{"formula": "the gas-phase dissociative electron attachment e⁻ + SnCl3(OEt) → SnCl2(OEt) + Cl⁻", "xc": "CCSD(T)//ωB97X-D3(BJ)", "remark": "not checked against measurements", "0 K thermochemical threshold energy [eV]": 0.11}
{"formula": "diamond cubic Si", "sg": "Fd-3m", "case": "substitutional aluminum dopant paired with a nickel interstitial defect, charge -1, atom: Si with 3 Si at 2.34 to 2.38 Å, 1 Ni at 2.37 Å and 1 Al at 2.48 Å, 2.4 Å from the defect", "xc": "PBEsol ΔSCF on r2SCAN geometries", "remark": "such values missed their lab check; one k-point can split like atoms by about 0.3 eV; the frozen core may make Si's shifts 10 to 20% too large", "Si 2p core-level binding energy shift from the defect-free crystal [eV]": -0.67}
{"formula": "W", "sg": "Im-3m", "case": "randomly placed Cu atoms on W sites, 12.0 per 100 lattice sites", "xc": "LDA on PBEsol geometries", "g(E_F), electronic density of states per atom at the Fermi level [states/(eV atom)]": 0.54}
{"formula": "gas-phase dissociative ionization e⁻ + TePhCl → TePh + Cl⁺ + 2 e⁻", "xc": "ωB97M-V//ωB97X-D3(BJ)", "remark": "not checked against measurements", "0 K thermochemical threshold energy [eV]": 15.54}
{"formula": "ZrB2", "sg": "P6/mmm", "case": "bismuth at the zirconium position, rich limits set by the pure elements or spontaneous vacancies, ignoring other compounds", "xc": "optB86b-vdW on r2SCAN geometries", "remark": "not checked against measurements; may not be converged with the cell's size", "solution energy of Bi under Zr-rich conditions, relative to bulk Bi [eV]": 8.08, "solution energy of Bi under B-rich conditions, relative to bulk Bi [eV]": 4.92}
{"formula": "anatase TiO2", "sg": "I41/amd", "case": "Cu on Ti's site, net spin 3 μB at charge 0 and 2 μB at charge -1", "xc": "hybrid DFT (HSE06)", "remark": "the same atoms are lower as another defect; from an extrapolated curve; such values missed their lab check", "reorganisation energy λ for q = 0, starting at the q = -1 equilibrium geometry [eV]": 1.08, "Huang–Rhys S of the final charge state 0 after a vertical transition at the geometry of charge state -1": 26}
{"formula": "wurtzite GaN", "sg": "P6_3mc", "case": "aluminum at the gallium position paired with phosphorus at the nitrogen position, net spin 1 μB at charge +1 and 0 μB at charge 0", "xc": "hybrid DFT (HSE06)", "remark": "the pair isn't bound at some charges", "(0/+) charge transition level above the VBM [eV]": 0.20, "donor ionization energy (0/+) [eV]": 3.02}
{"formula": "cubic La2O3", "case": "tin at the lanthanum position, on the 8a site with 6 O neighbours at a mean 2.45 Å", "xc": "r2SCAN with HSE06 band edges", "remark": "this method missed its lab check on levels", "ZPL (h⁺ capture at q = -3) [eV]": 4.44, "lattice relaxation energy for hole capture by the -3 charge state [eV]": 0.81, "average phonon energy for hole capture in charge state -3 [meV]": 42, "S (Huang–Rhys, lower bound) for h⁺ capture at q = -3": 19.4, "classical barrier for nonradiative hole capture in charge state -3 [eV]": 4.05, "luminescence band width at 300 K for capture of a hole by the defect with charge -3 [eV]": 0.53}
{"formula": "polar orthorhombic (Pca21) HfO2 with uncompensated vacancies on 3.12% of the O sites", "case": "(111) film at +2% biaxial strain, Hf32O62 cell, uniform polarization reversal with the polar and spacer layers swapping roles", "xc": "DFT (r2SCAN)", "remark": "not checked against measurements", "energy offset of the reversed-polarization state from the starting state, without dopant migration [meV per formula unit]": 17.1, "switched charge density along c divided by two (P_s) [μC/cm²]": 46.7}
{"formula": "amorphous In-Ga-Zn oxide (In:Ga:Zn = 1:4:1)", "case": "O atom (bonded to 1 In and 2 Ga; 2.74 Å from the defect) at an O vacancy (charge 0; the missing O was bonded to 3 Ga and 1 Zn; nearest metals Ga at 1.4 Å, Ga at 1.8 Å, Ga at 2.4 Å, Zn at 2.5 Å and Ga at 3.7 Å)", "xc": "DFT (r2SCAN)", "remark": "not checked against measurements; a learned potential made the glass; with the core hole its sign may differ", "initial-state chemical shift of the O 1s binding energy from its mean in the defect-free film [eV]": -0.19, "O 1s binding energy shift in the initial-state approximation, relative to the same atom without the defect [eV]": -0.03}
{"formula": "amorphous In2O3", "case": "O atom (bonded to 3 In; to 4 In without the defect; 3.47 Å from the defect) at interstitial H (charge +1; as a hydroxyl; nearest metals In at 2.6 Å, In at 2.7 Å, In at 3.1 Å, In at 3.3 Å and In at 3.4 Å)", "xc": "DFT (r2SCAN)", "remark": "such values missed their lab check; a learned potential made the glass; includes a lasting rearrangement of the glass", "¹⁷O quadrupole coupling constant (C_Q) [MHz]": 3.56, "asymmetry η_Q of the quadrupole coupling tensor": 0.35}
{"formula": "indium zinc oxide (amorphous, 1 In per 2 Zn)", "case": "O atom (bonded to 1 In and 3 Zn at 1.90 to 2.32 Å), defect-free, quenched sample 7", "xc": "r2SCAN with semicore states", "remark": "such values missed their lab check; a learned potential made the glass", "¹⁷O quadrupole coupling constant (C_Q) [MHz]": 3.08}